Task: estimate the r2SCAN result for Zn3HgS3Se(11-20) (R3m) (7.8 Å thick).
Answer: surface formation energy 0.4 J/m^2

Task: estimate the MS1 result for NiCo2 (I4/mmm).
Answer: density of electronic states g(E) within roughly 0.2 eV on either side of the Fermi level 0.857 states/eV per atom, average Fermi velocity 3.551 10⁵ m/s, degree of spin polarisation around E_F -67.71 % and highest spin moment of any atom 1.821 Bohr magnetons

Q: What does HSE06 give for the (100) surface of La3Bi2Te (Immm) (9.2 Å film)?
A: The computed energy band gap is 0.0 eV.

Q: What does HSE06 give for perovskite CrScO3(0 0 1) (5.0 Å thick) (remark: not the ground state)?
A: The computed energy band gap is 3.3 eV.

Task: estimate the PBEsol result for La5NS4(1 1 0) (I4/mmm) (8.6 Å thick).
Answer: density of electronic states g(E) within roughly 0.2 eV on either side of the Fermi level 0.359 states/eV per atom

Task: estimate the WC result for a neutral As interstitial in HfAsO4F (C2/m) (28-atom cell).
Answer: computed gap between the highest occupied and lowest unoccupied levels 0.485 eV

Q: What does LDA give for Sr3SSe2(11-20) (P-3m1) (10.8 Å thick) (remark: doubtful: it includes the strain energy of another functional's geometry)?
A: The surface formation energy is 1.0 J/m^2.

Task: estimate the PBEsol result for RhSrAs (P63/mmc).
Answer: density of electronic states g(E) within roughly 0.4 eV on either side of the Fermi level 0.765 states/eV per atom

Task: estimate the HISS result for W5Nb3 (Im-3m).
Answer: density of electronic states g(E) within roughly 0.4 eV on either side of the Fermi level 0.463 states/eV per atom

Q: What does vdW-DF3-opt2 give for orthorhombic SnCd2O4(0 1 0) (9.9 Å thick)?
A: The VBM depth below vacuum is 6.1 eV.

Q: What does SCAN+rVV10 give for Ta3B4 (Immm)?
A: The density of electronic states g(E) within roughly 0.4 eV on either side of the Fermi level is 0.264 states/eV per atom.

Task: estimate the SG4 result for Al5NiSc3(10-10) (P-62m) (17.3 Å thick) (remark: doubtful: it includes the strain energy of another functional's geometry).
Answer: surface formation energy 1.7 J/m^2